First-principles data

1. GaAsP2Se6 in R3, sheet, 2 layers: HSE06@PBE VBM depth below vacuum 5.4 eV
2. magnesium oxide, (110) slab, ~10 Å thick: RPBE CBM depth below vacuum 2.4 eV
3. Al$_{2}$InAs$_{3}$ (010) surface in Imm2, 18.7 Å thick layer: RPBE+D3 CBM depth below vacuum 4.0 eV
4. calcium monosilicide, (001) slab, ~10 Å thick: GGA-PBEsol (remark: doubtful) electronic DOS in a window of about ±0.2 eV centered on the Fermi energy 0.245 states/eV per atom